Simulation summary

Hf₀.₅Zr₀.₅O₂ (polar orthorhombic Pca2₁) doped with Ba on 6.25% of the cation sublattice and charge-balanced by vacancies on 3.12% of O sites ((111) thin film, +2% epitaxial strain, one Hf₁₅Zr₁₅Ba₂O₆₂ SQS supercell, lowest unconstrained path found for ferroelectric switching of 32 f.u.) was studied in DFT (PBEsol) (remark: not checked against measurements; the polar phase is strongly distorted; may be too low), where its switching barrier equals 39.4 meV per formula unit.

polar orthorhombic (Pca21) ZrO2 with Zn on 6.25% of the cation sites and W on 6.25% of the cation sites (stress-free, one quasi-random Zr28Zn2W2O64 cell, lowest unconstrained path found for polarization reversal in 32 formula units) was studied in DFT (r2SCAN) (remark: not checked against measurements), where its switching barrier equals 4.4 meV per formula unit.

the polar Pca2₁ phase of Hf₀.₅Zr₀.₅O₂ doped with N on 3.12% of anion sites and compensated by vacancies on 1.56% of O sites ((111) thin film, 0% epitaxial strain, one Hf₁₆Zr₁₆O₆₁N₂ SQS supercell, lowest unconstrained path found for ferroelectric switching of 32 f.u.) was studied in DFT (PBEsol) (remark: not checked against measurements), where its switching barrier equals 43.0 meV per formula unit.

Within DFT (r2SCAN), polar orthorhombic (Pca21) ZrO2 with Zn on 3.12% of the cation sites and compensating vacancies on 1.56% of the O sites ((111) film at -2% biaxial strain, one quasi-random Zr31ZnO63 cell, uniform polarization reversal through the tetragonal structure) (remark: not checked against measurements) is found to have a switching barrier of 24.5 meV per formula unit, an energy of the reversed state relative to the start, with the dopants left in place of 9.4 meV per formula unit and a spontaneous polarization (half the charge switched along c) of 50.1 μC/cm².

Within DFT (r2SCAN), Hf₀.₅Zr₀.₅O₂ (polar orthorhombic Pca2₁) doped with Lu on 6.25% of the cation sublattice and charge-balanced by vacancies on 1.56% of O sites ((111) epitaxial film, biaxial strain of -2%, alloy modelled by one Hf₁₅Zr₁₅Lu₂O₆₃ SQS, spatially uniform switching via a tetragonal structure) (remark: not checked against measurements) is found to have a switching barrier of 40.8 meV per formula unit, an energy of the reversed state relative to the start, with the dopants left in place of 12.7 meV per formula unit and a spontaneous polarization (half the charge switched along c) of 51.0 μC/cm².

Within DFT (PBEsol), ZrO₂ in the polar orthorhombic phase (space group Pca2_1, No. 29) with uncompensated V_O on 1.56% of O sites (film normal (001), -2% biaxial strain, Zr₃₂O₆₃ supercell, collective polarization reversal by polar-spacer layer role swap) (remark: not checked against measurements) is found to have a switching barrier of 41.4 meV per formula unit, an energy of the reversed state relative to the start, with the dopants left in place of 5.0 meV per formula unit and a spontaneous polarization (half the charge switched along c) of 61.5 μC/cm².

polar orthorhombic (Pca21) ZrO2 with La on 6.25% of the cation sites and compensating vacancies on 1.56% of the O sites ((001) film at +2% biaxial strain, one quasi-random Zr30La2O63 cell, uniform polarization reversal with oxygen crossing the cation planes, through Pbcm) was studied in DFT (r2SCAN) (remark: not checked against measurements), where its switching barrier equals 152.1 meV per formula unit, its energy of the reversed state relative to the start, with the dopants left in place equals 6.9 meV per formula unit and its spontaneous polarization (half the charge switched along c) equals 71.4 μC/cm².

S-doped wurtzite ZnO (2.08% anion substitution) (unstressed, Zn₄₈O₄₇S simulation cell, collective (uniform) polarization switching through a layered hexagonal intermediate structure) was studied in r²SCAN+rVV10 (remark: not checked against measurements), where its switching barrier equals 116.3 meV per formula unit, its energy of the reversed state relative to the start, with the dopants left in place equals 0.0 meV per formula unit and its spontaneous polarization (half the charge switched along c) equals 84.9 μC/cm².

Within DFT (LDA), ZrO₂ in the polar orthorhombic Pca2_1 structure with S substituted on 6.25% of the anion sites (zero stress, Zr₃₂O₆₀S₄ supercell, homogeneous switching via Pbcm with O atoms crossing the cation planes) (remark: not checked against measurements) is found to have a switching barrier of 67.2 meV per formula unit, an energy of the reversed state relative to the start, with the dopants left in place of -0.3 meV per formula unit and a spontaneous polarization (half the charge switched along c) of 51.9 μC/cm².

wz-ZnS with a cation-site Ca concentration of 4.17% (stress-free, single Zn₄₆Ca₂S₄₈ special quasirandom structure, collective polarization reversal through the hexagonal-BN-like intermediate) was studied in DFT (r2SCAN) (remark: not checked against measurements), where its switching barrier equals 316.5 meV per formula unit, its energy of the reversed state relative to the start, with the dopants left in place equals 0.0 meV per formula unit and its spontaneous polarization (half the charge switched along c) equals 62.3 μC/cm².

ZrO₂ (polar orthorhombic Pca2₁) doped with Nd on 6.25% of the cation sublattice and charge-balanced by vacancies on 1.56% of O sites ((001) thin film, 0% epitaxial strain, one Zr₃₀Nd₂O₆₃ SQS supercell, lowest unconstrained path found for ferroelectric switching of 32 f.u.) was studied in DFT (PBEsol) (remark: not checked against measurements), where its switching barrier equals 22.7 meV per formula unit.

wurtzite Al0.75Sc0.25N with Zr on 6.25% of the cation sites and compensating vacancies on 2.08% of the cation sites ((0001) film at -1% biaxial strain, one quasi-random Al32Sc12Zr3N48 cell, lowest unconstrained path found for polarization reversal in 48 formula units) was studied in DFT (r2SCAN) (remark: not checked against measurements), where its switching barrier equals 62.7 meV per formula unit.